First-principles data

AuAg2In intermetallic in P3m1, no. 156 by PET-OMat-S (machine-learned potential) -> lowest optical-branch frequency at the BZ center (negative for an imaginary mode) 47.65 cm-1
rutile hafnium dioxide, biaxially strained by +3% in the (001) plane, cell otherwise fixed by PET-OMat-S (machine-learned potential) -> lowest optical-branch frequency at the BZ center (negative for an imaginary mode) 87.84 cm-1
B20 cobalt monosilicide in P2_13, no. 198, under biaxial strain of -0.5% in the (001) plane by GFN1-xTB (tight binding) -> lowest optical-branch frequency at the BZ center (negative for an imaginary mode) 166.7 cm-1
Al3B2P2As3 in R3m, no. 160 by MACE-MPA-0 (machine-learned potential) -> lowest optical-branch frequency at the BZ center (negative for an imaginary mode) 49.20 cm-1